Calculated properties

* decomposition of CO* into C* and O* over Ir(111) with a pre-existing adlayer of 7.8 CO/nm², supercell area of 1.03 nm²: harmonic transition-state theory on RPBE//rev-vdW-DF2 (remark: the layer rearranges into a higher form than its reference, and a lower one may exist) log10 of the forward rate constant in s⁻¹ (200 °C) -25.8, log10 of the forward rate constant in s⁻¹ (300 °C) -19.2, log10 of the forward rate constant in s⁻¹ (400 °C) -14.5, log10 of the backward rate constant in s⁻¹ (300 °C, per site at unit coverages) -2.7, log10 of the reaction probability per collision from the gas (300 °C, if the layer doesn't block it) -27.5
* loss of one H atom from adsorbed H2O to the Mo(321) surface, leaving OH* and H*, at a bromine precoverage of 7.2 atoms per nm², supercell area of 1.11 nm²: harmonic transition-state theory on RPBE//rev-vdW-DF2 log10 of the forward rate constant in s⁻¹ (200 °C) 7.4, log10 of the forward rate constant in s⁻¹ (300 °C) 8.3, log10 of the forward rate constant in s⁻¹ (400 °C) 9.0, log10 of the backward rate constant in s⁻¹ (300 °C, per site at unit coverages) -0.4
* dissociation of adsorbed CH2CCH into adsorbed CHCCH and H on Rh(100): harmonic transition-state theory on r2SCAN+rVV10//rev-vdW-DF2 (remark: the same calculation in rev-vdW-DF2 missed its lab check on barriers) log10 of the forward rate constant in s⁻¹ (200 °C) 6.4, log10 of the forward rate constant in s⁻¹ (300 °C) 7.6, log10 of the forward rate constant in s⁻¹ (400 °C) 8.5, log10 of the backward rate constant in s⁻¹ (300 °C, per site at unit coverages) 7.0
* reaction Ru(cymene)(chd)* → Ru(cymene)* + chd* on Ru(10-15) precovered with 11.8 H per nm², 1.69 nm² cell, chd: 1,3-cyclohexadiene, cymene: p-cymene: harmonic transition-state theory on r2SCAN+rVV10//rev-vdW-DF2 (remark: the same calculation in rev-vdW-DF2 missed its lab check on clean surfaces' barriers; an adsorbate's ring lies on the surface, and has nearly left its metal; an adsorbed state may be short-lived; it may split as it lands; the barrier may be far too high, as the path may not begin at the reactant's lowest pose; may be too fast, as any rise to the separated fragments isn't counted) log10 of the forward rate constant in s⁻¹ (200 °C) 10.3, log10 of the forward rate constant in s⁻¹ (300 °C) 10.9, log10 of the forward rate constant in s⁻¹ (400 °C) 11.3
* the reaction Hf(cyclo[CCHCHCHCH])(Cp)* → Hf(cyclo[CCHCHCHCH])* + (Cp)* on Hf/N-terminated HfN(100): harmonic transition-state theory on RPBE//rev-vdW-DF2 (remark: DFT didn't follow the whole path) log10 of the forward rate constant in s⁻¹ (200 °C) 0.4, log10 of the forward rate constant in s⁻¹ (300 °C) 2.5, log10 of the forward rate constant in s⁻¹ (400 °C) 4.1
* the reaction Ru(tmm)(CO)3* → Ru(CO)3* + tmm* on Al-terminated RuAl(100) precovered with 14.9 Al per nm², 1.61 nm² cell, tmm: trimethylenemethane: harmonic transition-state theory on RPBE//rev-vdW-DF2 (remark: the surface itself rearranges; an adsorbed state may be short-lived; the barrier may be far too high, as the path may not begin at the reactant's lowest pose; the layer is metastable; the path may rise further; only an estimate, as no saddle converged; may be too fast, as any rise to the separated fragments isn't counted; the reactant is unbound in this method, so this means little) log10 of the forward rate constant in s⁻¹ (200 °C) 5.7, log10 of the forward rate constant in s⁻¹ (300 °C) 7.0, log10 of the forward rate constant in s⁻¹ (400 °C) 8.0
* CH2NH2_ads → CHNH2_ads + H_ads on aluminum-terminated NiAl(100): harmonic transition-state theory on optB88-vdW//rev-vdW-DF2 (remark: the same calculation in rev-vdW-DF2 missed its lab check on barriers) log10 of the forward rate constant in s⁻¹ (200 °C) -1.1, log10 of the forward rate constant in s⁻¹ (300 °C) 1.6, log10 of the forward rate constant in s⁻¹ (400 °C) 3.4, log10 of the backward rate constant in s⁻¹ (300 °C, per site at unit coverages) 1.9
* reaction SiH3CH3* → CH3* + SiH3* on Si-terminated CoSi2(111) precovered with 4.0 (Cp) per nm², supercell area of 1.49 nm²: harmonic transition-state theory on optB88-vdW//rev-vdW-DF2 (remark: the same calculation in rev-vdW-DF2 missed its lab check on clean surfaces' barriers; the layer has a lower arrangement that the search missed; the barrier may be too high, as the path starts above the reactants' lowest state; a structure isn't fully relaxed; the barrier may be too low, as DFT didn't follow the whole path) log10 of the forward rate constant in s⁻¹ (200 °C) -14.7, log10 of the forward rate constant in s⁻¹ (300 °C) -9.7, log10 of the forward rate constant in s⁻¹ (400 °C) -6.3, log10 of the reaction probability per collision from the gas (300 °C, if the layer doesn't block it) -21.2